First-principles data

| formula | space group | case | functional | remark | result |
|---|---|---|---|---|---|
| Mg2V2O7 | P-1 | N on O's site, site 2i at 0.29 0.58 0.04 | hybrid DFT (HSE06) | further charges may be stable | transition level (3+/+) above E$_{v}$ 1.57 eV; transition level (3+/+) below E$_{c}$ 2.90 eV; transition level (+/-) above E$_{v}$ 2.35 eV; transition level (+/-) below E$_{c}$ 2.12 eV |
| AgGaSiSe$_{4}$ | I$\bar{4}$ | Ag$_{Ga}$ | r²SCAN+rVV10 with HSE06 band edges | further charges may be stable | double acceptor level (-/2-) above E$_{v}$ 1.27 eV; double acceptor level (-/2-) below E$_{c}$ 1.38 eV |
| wurtzite AlN | P63mc | As on N's site | DD-RSH-CAM | further charges may be stable | E$_{ZPL}$ (electron capture, initial charge +1) 4.70 eV; E$_{rel}$ (e⁻ capture at q = +1) 0.72 eV; avg. phonon energy (e⁻ capture at q = +1) 78 meV; lower bound on the Huang–Rhys factor S for electron capture in charge state +1 9.3; configuration-coordinate crossing-point barrier for electron capture by the +1 charge state 5.47 eV; luminescence band maximum for radiative capture of an electron by the defect with charge +1 3.98 eV |
| ZrS$_{3}$ (zirconium sulfide) | Cmcm | (130)-oriented surface, S termination above S and ZrS | r²SCAN+rVV10 | - | mean tensile surface stress (τ$_{11}$ + τ$_{22}$)/2 0.4 N/m |